At the PBEsol, with the gap widened to HSE06's level, ordered chalcopyrite zinc tin diphosphide shows an ε∞ (scissor-corrected to the HSE06 gap) of 9.9 and a static dielectric constant ε0 with a scissor correction to the HSE06 gap of 12.2. At the PBEsol, with the gap widened to HSE06's level, Mg2CdSe3 (space group Cmc21) (carriers: holes) shows an ε∞ (scissor-corrected to the HSE06 gap) of 4.7 and a static dielectric constant ε0 with a scissor correction to the HSE06 gap of 7.6. According to PBEsol, with the gap widened to HSE06's, BaZrN2 (space group P4/nmm) has an ε∞ (scissor-corrected to the HSE06 gap) of 6.6 and a static dielectric constant ε0 with a scissor correction to the HSE06 gap of 34.1. At the PBEsol, with the gap widened to HSE06's level, ilmenite magnesium titanium trioxide shows an ε∞ (scissor-corrected to the HSE06 gap) of 4.1 and a static dielectric constant ε0 with a scissor correction to the HSE06 gap of 18.4. According to PBEsol, with the gap widened to HSE06's, CdZnSi2P4 (space group I-4) has an ε∞ (scissor-corrected to the HSE06 gap) of 9.6 and a static dielectric constant ε0 with a scissor correction to the HSE06 gap of 11.7. At the PBEsol, with the gap widened to HSE06's level, SrHfN2 (space group P4/nmm) shows an ε∞ (scissor-corrected to the HSE06 gap) of 5.7 and a static dielectric constant ε0 with a scissor correction to the HSE06 gap of 26.4. According to PBEsol, with the gap widened to HSE06's, Cu2MgSiTe4 (space group I-42m) has an ε∞ (scissor-corrected to the HSE06 gap) of 8.6 and a static dielectric constant ε0 with a scissor correction to the HSE06 gap of 10.2. At the PBEsol, with the gap widened to HSE06's level, MgZnS2 (space group Pna2_1) (carriers: electrons) shows an ε∞ (scissor-corrected to the HSE06 gap) of 4.4 and a static dielectric constant ε0 with a scissor correction to the HSE06 gap of 7.2. At the PBEsol, with the gap widened to HSE06's level, calcium selenate (space group I4_1/a) shows an ε∞ (scissor-corrected to the HSE06 gap) of 3.0 and a static dielectric constant ε0 with a scissor correction to the HSE06 gap of 10.4. At the PBEsol, with the gap widened to HSE06's level, Cs3Au3As2 (space group R-3m) shows an ε∞ (scissor-corrected to the HSE06 gap) of 6.9 and a static dielectric constant ε0 with a scissor correction to the HSE06 gap of 14.0. At the PBEsol, with the gap widened to HSE06's level, Li2Tl2GeTe4 (space group Fmm2) shows an ε∞ (scissor-corrected to the HSE06 gap) of 10.7 and a static dielectric constant ε0 with a scissor correction to the HSE06 gap of 39.8. According to PBEsol, with the gap widened to HSE06's, 2H-stannic sulfide (space group P-3m1) has an ε∞ (scissor-corrected to the HSE06 gap) of 7.1 and a static dielectric constant ε0 with a scissor correction to the HSE06 gap of 13.7.